Computed values

- HfO2:Gd,Si (P21/c monoclinic), Gd on 6.25% and Si on 3.12% of cation sites, compensating vacancies on 1.56% of O sites, zero external stress, random alloy modelled by one Hf29Gd2SiO63 SQS: r²SCAN direction-averaged clamped-strain static permittivity 17.8, smallest principal component of the clamped static dielectric tensor 15.1, intermediate principal static κ at fixed strain 17.8, maximum principal value of the clamped static dielectric tensor (constant strain) 20.4
- anatase TiO2 with 1 Ga for Ti and 1 V for Ti in 8 formula units, lowest arrangement found, stress-free, space group P-42m, the ideal anatase cell's axes a ≤ b, single domain at 0 K and fixed strain: r2SCAN+rVV10 with PBEsol's Born charges and ε∞ (remark: this method missed its lab check) average static dielectric constant 52.7, static dielectric constant along a 63.9, static relative permittivity along the b axis 63.9, static dielectric tensor component εcc 30.4
- Y/Al co-doped SrTiO3 perovskite (3 Y replacing Sr and 3 Al replacing Ti per 8 f.u.), monodomain at 0 K and constant strain, one unstressed quasi-random configuration, SG P1, pseudocubic lattice parameters a ≤ b ≤ c: LDA (remark: the same calculation in r2SCAN+rVV10 missed its lab check; the cell is polar, so this may be a frozen ferroelectric's response; omits the quantum motion that keeps real SrTiO3 non-polar) average static dielectric constant 63.6, static dielectric constant along a 71.5, static relative permittivity along the b axis 78.6, static dielectric tensor component εcc 40.6
- anatase cell of 8 TiO2 units with 3 of its titanium atoms replaced by germanium, one SQS supercell relaxed to zero stress, P2 symmetry, parent anatase axes, a ≤ b, clamped single-domain response at 0 K: LDA (remark: the same calculation in r2SCAN+rVV10 missed its lab check) average static dielectric constant 23.5, static dielectric constant along a 25.4, static relative permittivity along the b axis 25.4, static dielectric tensor component εcc 19.8
- tetragonal (P42/nmc) ZrO2 with La on 12.5% of the cation sites and compensating vacancies on 3.12% of the O sites, clamped to the polar phase's (001) plane at -2% biaxial strain, in its own lowest orientation, one quasi-random Zr28La4O62 cell: r2SCAN+rVV10 (remark: this method missed its lab check; the tetragonal cell is distorted, and is tetragonal only on average) direction-averaged clamped-strain static permittivity 36.1, static relative permittivity perpendicular to the film (constant strain, fourfold axis normal to the film) 23.3, smallest principal component of the clamped static dielectric tensor 22.9, intermediate principal static κ at fixed strain 35.4, maximum principal value of the clamped static dielectric tensor (constant strain) 50.1
- polar o-HfO2 with 6.25% of the cations replaced by La and 1.56% of the O sites left vacant as compensation, film orientation (111), -3% biaxial strain, Hf30La2O63 simulation cell, one quasi-random structure: LDA (remark: not checked against measurements) direction-averaged clamped-strain static permittivity 22.7, out-of-plane static relative permittivity of the film, strain-clamped 24.5, average high-frequency dielectric constant ε∞ 5.14, low-frequency dielectric constant along [100], the long axis, at constant strain 19.6, clamped static relative permittivity along b 23.1, static dielectric constant parallel to the polarization axis c at constant strain 25.3
- anatase TiO2 with 2 Al for Ti and 1 O vacancy in 16 formula units, lowest arrangement found, stress-free, space group P2/m, the ideal anatase cell's axes a ≤ b, single domain at 0 K and fixed strain: LDA (remark: the same calculation in r2SCAN+rVV10 missed its lab check; its symmetry isn't settled) average static dielectric constant 33.9, static dielectric constant along a 33.7, static relative permittivity along the b axis 45.9, static dielectric tensor component εcc 22.1
- HfO2, tetragonal, S.G. P42/nmc, 9.38% of cation sites occupied by Ti, zero external stress, random alloy modelled by one Hf29Ti3O64 SQS: PBEsol (remark: the same calculation in r2SCAN+rVV10 missed its lab check; the tetragonal cell is distorted, and is tetragonal only on average; the cell is held, and may deform if free; linear only in small fields) direction-averaged clamped-strain static permittivity 48.0, smallest principal component of the clamped static dielectric tensor 19.7, intermediate principal static κ at fixed strain 55.3, maximum principal value of the clamped static dielectric tensor (constant strain) 68.8
- Hf0.5Zr0.5O2, tetragonal, S.G. P42/nmc, 6.25% of cation sites occupied by Ge, in-plane cell vectors of the polar phase's (001) plane scaled by -3% biaxial strain, own orientation of lowest energy, one special quasi-random Hf15Zr15Ge2O64 cell: PBEsol (remark: the same calculation in r2SCAN+rVV10 missed its lab check; the tetragonal cell is distorted, and is tetragonal only on average) direction-averaged clamped-strain static permittivity 27.7, static relative permittivity perpendicular to the film (constant strain, fourfold axis normal to the film) 19.3, smallest principal component of the clamped static dielectric tensor 19.2, intermediate principal static κ at fixed strain 30.9, maximum principal value of the clamped static dielectric tensor (constant strain) 33.0
- polar o-ZrO2 with 3.12% of the cations replaced by Ba and 1.56% of the O sites left vacant as compensation, film orientation (111), +3% biaxial strain, Zr31BaO63 simulation cell, one quasi-random structure: PBEsol (remark: not checked against measurements) direction-averaged clamped-strain static permittivity 32.5, out-of-plane static relative permittivity of the film, strain-clamped 31.2, average high-frequency dielectric constant ε∞ 5.45, low-frequency dielectric constant along [100], the long axis, at constant strain 24.9, clamped static relative permittivity along b 34.2, static dielectric constant parallel to the polarization axis c at constant strain 38.5
- Lu-doped, O-deficient anatase TiO2 (2 Lu_Ti + 1 V_O in 8 f.u.), lowest-energy config. found, stress = 0, SG P1, ideal anatase axes, a ≤ b, single domain, const. strain, T = 0 K: r2SCAN+rVV10 with PBEsol's Born charges and ε∞ (remark: this method missed its lab check; the anatase cell is probably only metastable; the anatase cell is partly reconstructed) average static dielectric constant 20.4, static dielectric constant along a 16.4, static relative permittivity along the b axis 22.4, static dielectric tensor component εcc 22.3
- O-deficient, Mg-doped monoclinic HfO2 (P21/c), 6.25% of cation sites holding Mg and 3.12% of O sites empty for charge neutrality, zero external stress, random alloy modelled by one Hf30Mg2O62 SQS: LDA direction-averaged clamped-strain static permittivity 16.6, smallest principal component of the clamped static dielectric tensor 14.3, intermediate principal static κ at fixed strain 17.3, maximum principal value of the clamped static dielectric tensor (constant strain) 18.3
- Al/Ta co-substituted Hf0.5Zr0.5O2 (monoclinic, P21/c) with cation fractions of 6.25% and 6.25%, respectively, in-plane cell vectors of the polar phase's (001) plane scaled by -2% biaxial strain, own orientation of lowest energy, one special quasi-random Hf14Zr14Al2Ta2O64 cell: r²SCAN (remark: not checked against measurements) direction-averaged clamped-strain static permittivity 18.7, static relative permittivity perpendicular to the film plane, strain held fixed, long axis along the normal and twofold axis lying in the plane 15.9, average high-frequency dielectric constant ε∞ 4.72, smallest principal component of the clamped static dielectric tensor 15.6, intermediate principal static κ at fixed strain 20.1, maximum principal value of the clamped static dielectric tensor (constant strain) 20.4
- O-deficient, Fe-doped monoclinic Hf0.5Zr0.5O2 (P21/c), 12.5% of cation sites holding Fe and 3.12% of O sites empty for charge neutrality, zero external stress, random alloy modelled by one Hf14Zr14Fe4O62 SQS: PBEsol direction-averaged clamped-strain static permittivity 20.4, smallest principal component of the clamped static dielectric tensor 17.4, intermediate principal static κ at fixed strain 20.8, maximum principal value of the clamped static dielectric tensor (constant strain) 23.1
- tetragonal (P42/nmc) ZrO2 with Al on 6.25% of the cation sites, compensating vacancies on 1.56% of the O sites and uncompensated vacancies on 3.12% of the O sites, stress-free, one quasi-random Zr30Al2O61 cell: LDA (remark: the same calculation in r2SCAN+rVV10 missed its lab check) direction-averaged clamped-strain static permittivity 36.9, smallest principal component of the clamped static dielectric tensor 23.0, intermediate principal static κ at fixed strain 40.4, maximum principal value of the clamped static dielectric tensor (constant strain) 47.2
- rutile-phase TiO2 containing 2 Bi in place of Ti and 1 vacant O site per 8 formula units, T = 0 K, single domain, strain fixed at the zero-stress geometry, most favorable configuration found, SG Cm, ideal rutile cell axes, a ≤ b: LDA (remark: the same calculation in r2SCAN+rVV10 missed its lab check; the cell is polar, so this may be a frozen ferroelectric's response; undoped rutile TiO2 comes out much too soft) average static dielectric constant 34.2, static dielectric constant along a 31.5, static relative permittivity along the b axis 31.5, static dielectric tensor component εcc 39.5